First-principles data

We ran r2SCAN-D4//ωB97X-D3(BJ) on the vapor-phase conversion of WH$_{2}$F$_{4}$ and SiH$_{4}$ into WH$_{3}$F$_{3}$ and SiH$_{3}$F by exchange of ligands (remark: not checked against measurements; a structure keeps a stray imaginary mode) and found that its activation enthalpy at 298 K (from separated reactants, singlet path) is 21.1 kJ/mol.